| compound | symmetry | functional | volume [Å³/atom] |
|---|---|---|---|
| AgBa₂Te₅Zr | Cmc2₁ | r²SCAN+rVV10 | 33.4 |
| Co₄RhTa | F4̄3m | r²SCAN | 12.3 |